DFT-r2SCAN predicts that Sn3FeCo2 (space group Cmmm) (remark: not the ground state; doubtful: it relaxed to a cell whose proportions differ from the given one's by over 8%) has a magnetization M of 0.71 μB/atom.

optB86b-vdW gives Ti3Ta2NbV3Ru3 (space group Cmm2) (remark: doubtful: it includes the strain energy of another functional's geometry) a formation energy per atom of -0.32 eV/atom.